Calculated properties

* NiRh3Zn4 (P4/mmm): r²SCAN second-order elastic constant C11 250 GPa, second-order elastic constant C12 159 GPa, second-order elastic constant C13 155 GPa, second-order elastic constant C33 263 GPa, second-order elastic constant C44 111 GPa, second-order elastic constant C66 117 GPa
* Rh2Ga (P63/mmc): r²SCAN calculated band-gap energy 0.00 eV
* URb2SCl5 (I4mm): r2SCAN+U principal component of the electric field gradient at the rubidium site -1.60 ×10²¹ V/m², η of the EFG at Rb 0.05, magnitude of e²qQ/h at the Rb site 5.17 MHz, highest NQR transition frequency for Rb 2.58 MHz, principal component of the electric field gradient at the sulfur site -0.62 ×10²¹ V/m², η of the EFG at S 0.00
* GaZr4AsN2 (P-6m2): r²SCAN atomic volume 16.0 Å³/atom
* Co5Fe6Mn (Cmmm): r²SCAN second-order elastic constant C44 131 GPa, second-order elastic constant C55 134 GPa, second-order elastic constant C66 62.6 GPa
* NbZnF6 (P312): r²SCAN formation energy -2.99 eV/atom
* Sn4Ir4Ba3 (I-43m): r²SCAN second-order elastic constant C11 146 GPa, second-order elastic constant C12 66.3 GPa, second-order elastic constant C44 43.5 GPa
* Ni3LaSi (P4mm): r²SCAN atomic volume 15.8 Å³/atom
* RuMnP (Pnma): r²SCAN formation energy -0.68 eV/atom
* OsV (Pm-3m): r²SCAN interband part of Im ε(ω) at a photon energy of 0.5 eV 28, interband part of Im ε(ω) at a photon energy of 0.75 eV 8.5, interband part of Im ε(ω) at a photon energy of 1 eV 9.5, interband part of Im ε(ω) at a photon energy of 1.25 eV 16, interband part of Im ε(ω) at a photon energy of 1.5 eV 25, interband part of Im ε(ω) at a photon energy of 2 eV 25
* Ni5Ca (Imma): r²SCAN reflectivity at 450 nm 54 %, reflectivity at 550 nm 61 %, reflectivity at 633 nm 63 %, reflectivity at 650 nm 63 %
* Ca3Pd4Sn2P2 (P-3m1): r²SCAN 3p orbital population per P atom (occupied states) 4.3, occupied P 3p band center relative to the Fermi level -2.97 eV
* AuIr2CoLa6 (R3): r²SCAN density of electronic states at ε_F 0.71 per eV per atom
* Mg2GeO4 (Pnma): r²SCAN hole effective mass along the a axis 1.6 m0, b-axis hole effective mass 2.5 m0, hole eff. mass (c direction) 5.5 m0
* Pd2Ni2TiHf2As4 (Pm): r²SCAN atomic volume 16.4 Å³/atom
* Mg16IrAl12 (Cm): r²SCAN Bader volume averaged over Mg sites 7.8 Å^3, Bader volume averaged over Ir sites 46.3 Å^3, Bader volume averaged over Al sites 32.2 Å^3